Ba<sub>2</sub>CoCuN in P4/mmm, No. 123 by r2SCAN → closest Co–N contact distance 1.78 angstrom, closest Ba–N contact distance 2.86 angstrom, closest Ba–Cu contact distance 3.37 angstrom
Pd<sub>5</sub>SnAs in P4/mmm, No. 123 by r2SCAN → average Pd Bader charge -0.19 e, average Sn Bader charge 0.82 e, average As Bader charge 0.14 e